DFT-PBEsol predicts that perovskite CaTiO3 with 2 In for Ti and 1 O vacancy in 8 formula units (lowest arrangement found, stress-free, space group P1, pseudocubic axes a ≤ b ≤ c) (remark: the same calculation in PBEsol on the r2SCAN+rVV10 structure missed its lab check) has an optical relative permittivity parallel to a of 5.42, an optical dielectric constant along the b axis of 5.22 and an electronic (ion-clamped) permittivity along c of 5.30. LAK with a full core hole on r²SCAN geometries gives an O atom (neighbours Ga at 1.86 Å (which has 4 O), Ga at 1.90 Å (4 O), Zn at 2.10 Å (4 O)) in amorphous InGaZnO4 generated with a cooling rate of 270 K/ps (quenched sample no. 8, free of defects, convolved with a 1 eV broadening function, energies calibrated on the observed peak of ZnO) (remark: such values missed their lab check; a learned potential made the glass) an O K-edge absorption onset at a cross section of 0.25 Mb of 532.46 eV, an O K-edge absorption centroid position in the 528–548 eV window of 538.41 eV, an O K-edge XAS peak position (1st of 2 peaks) of 534.7 eV and an O K-edge NEXAFS peak energy (2nd peak out of 2) of 537.8 eV. harmonic transition-state theory on rev-vdW-DF2 predicts that the H-transfer step from adsorbed CH2C(O)CHCC to the Rh(100) surface, CH2C(O)CHCC* → CHC(O)CHCC* + H* (remark: this method missed its lab check on barriers) has a log10(k1/s⁻¹), forward step, T = 200 °C of 5.0, a log10(k1/s⁻¹), forward step, T = 300 °C of 6.5, a log10(k1/s⁻¹), forward step, T = 400 °C of 7.6 and a common logarithm of the rate constant of the back reaction in s⁻¹ per site, at 300 °C and unit coverages of 8.6. r²SCAN on HSE06 geometries predicts that a hydrogen interstitial defect complexed with a calcium-for-yttrium substitution (H_i–Ca_Y) in cubic O3Y2 (charge -1, spin 1/2, on the Y site with 6 O at a mean 2.28 Å, about C1 symmetry, nucleus: O with 4 Y at 2.25 to 2.32 Å, 2.76 Å from the atom with the most spin) (remark: this charge is never the stable one; in a test radical the isotropic part was over 25% off the all-electron value) has a ¹⁷O isotropic hyperfine coupling constant of -7.87 MHz and an anisotropic ¹⁷O hyperfine coupling constant b (A∥ = a + 2b) of -4.50 MHz. r²SCAN molecular dynamics predicts that the recoil ejection of Ti from the surface of initially bare TiN(100), then modified (N replaced by 2 O: 8.4 per nm²) (kick along the outward normal to the Ti atom, which has 4 Ti-O bonds to the surface and lies 0.61 Å below the highest atom, 0.71 nm² cell at 0 K) (remark: not checked against measurements; the free atom's calculated spin isn't the real one's; from the kinematics of one elastic head-on hit from behind, so not a sputtering threshold) has an E_min for He ions to deliver the threshold recoil of 53.1 eV, an E_min for Ne ions to deliver the threshold recoil of 18.1 eV, an E_min for Ar ions to deliver the threshold recoil of 15.3 eV, an E_min for Kr ions to deliver the threshold recoil of 16.4 eV, an E_min for Xe ions to deliver the threshold recoil of 19.3 eV and a critical electron-beam energy for recoil ejection of 263 keV. optB86b-vdW on r²SCAN geometries predicts that solute Bi atoms in N5Ta4 (I4/m) (rich limits from the elemental reference phases or the onset of spontaneous vacancy formation, neglecting secondary compound phases) (remark: not checked against measurements; this route is in doubt) has an activation energy for interstitial diffusion at equilibrium under Ta-rich conditions, referenced to the most stable site of 5.75 eV and an activation energy for interstitial diffusion at equilibrium under N-rich conditions, referenced to the most stable site of 7.15 eV. hybrid DFT (HSE06) predicts that a silicon-for-aluminum substitution complexed with a germanium-for-aluminum substitution (Si_Al–Ge_Al) in AlN (charge -1, spin 1/2, about Cs symmetry, nucleus: N with 1 Si at 1.68 Å and 2 Al at 1.84 Å, 2.62 Å from the atom with the most spin) (remark: this charge is never the stable one) has a ¹⁴N principal hyperfine coupling constant (smallest in magnitude) of 29.1 MHz, an intermediate-magnitude principal value of the ¹⁴N hyperfine tensor of 29.1 MHz, a largest-magnitude principal component of the nitrogen-14 hyperfine interaction of 39.3 MHz and a core-polarization contribution to the ¹⁴N isotropic hyperfine coupling constant of -2.90 MHz. ωB97M-V//r²SCAN+rVV10 with a CCSD(T) cluster correction predicts that the ligand transfer F* + AlCl2(CH3) → Cl* + AlFCl(CH3), which hands Cl to a top Si atom (originally bonded to 3 O and 1 F) on a-SiO2 with 4.1 F/nm² (surface area of 1.45 nm² per cell) (remark: r2SCAN+rVV10 missed its lab check on barriers; a higher saddle may lie on the way; one patch of a glass that a learned potential made; the surface is metastable, as it has a lower form) has an intrinsic barrier from the adsorbed state of 1.13 eV, a TS energy relative to separated reactants of 0.32 eV, a reverse barrier from the adsorbed products of 1.03 eV and an overall activation energy with desorption included, taken as the largest climb from any state to a later one of 1.15 eV. r²SCAN+rVV10//rev-vdW-DF2 gives AlH(Me-amd)* → AlH* + Me-amd* over Co(0001) (Me-amd: N,N'-dimethylacetamidinate) (remark: the same calculation in rev-vdW-DF2 missed its lab check) an energy barrier for the surface reaction from the adsorbed initial state of 0.96 eV. DFT (LDA) gives polar orthorhombic (Pca21) Hf0.5Zr0.5O2 with Y on 12.5% of the cation sites and Mo on 6.25% of the cation sites (zero stress, single Hf13Zr13Y4Mo2O64 SQS, single domain, axis 1 ∥ long axis, axis 3 ∥ P (fluorite reference)) (remark: not checked against measurements) a piezoelectric stress coefficient e33 of -1.87 C/m², a piezoelectric stress coefficient e31 of -1.61 C/m², a piezoelectric stress coefficient e32 of -1.67 C/m², a piezoelectric stress coefficient e15 of -0.21 C/m² and a piezoelectric stress coefficient e24 of 0.78 C/m². hybrid DFT (HSE06) gives interstitial oxygen complexed with a hafnium-for-lanthanum substitution (O_i–Hf_La) in A-type La2O3 (charge +2, spin 1/2, about C1 symmetry, nucleus: Hf with 6 O at 2.05 to 2.27 Å, part of the defect, 3.2 Å from the atom with the most spin) (remark: the isotropic part lacks core polarization) a hafnium-177 hyperfine interaction tensor eigenvalue closest to zero of -9.75 MHz, an intermediate-magnitude principal value of the ¹⁷⁷Hf hyperfine tensor of -10.2 MHz and a largest-magnitude principal value of the ¹⁷⁷Hf hyperfine tensor of -11.1 MHz. LC-ωPBE-D3(BJ)/SMD//B3LYP-D4 predicts that Si–Si bond cleavage in the silicon cluster model SiH(SiH3)(OH)-SiH3 by OH⁻ in the presence of N(CH3)4⁺ in aqueous solution (1 M pre-complexed etchant, +3 explicit H2O, associative route) (remark: this method missed its lab check) has a relative Gibbs energy of the post-reaction complex (25 °C, separated reactants as zero) of -94.7 kJ/mol.